KNdO2 (R-3m): calculated and measured properties

Lattice constant c
- expt.: 18.65 Å (α-NaFeO2 type, X-ray powder diffraction)
- calculated, GGA-PBEsol: 18.5 Å
- calculated, GGA-PBE: 18.79 Å

Lattice constant a
- expt.: 3.59 Å (α-NaFeO2 type, X-ray powder diffraction)
- calculated, GGA-PBEsol: 3.557 Å
- calculated, GGA-PBE: 3.625 Å

Density
- expt.: 5.15 g/cm³ (α-NaFeO2 type, powder, directly measured, not X-ray density)
- expt.: 5.16 g/cm³ (α-NaFeO2 type, X-ray density)
- calculated, GGA-PBEsol: 5.292 g/cm³
- calculated, r²SCAN: 5.04 g/cm³
- calculated, r2SCANh: 5.06 g/cm³
- calculated, HSE: 5.03 g/cm³
- calculated, GGA-PBE: 5.018 g/cm³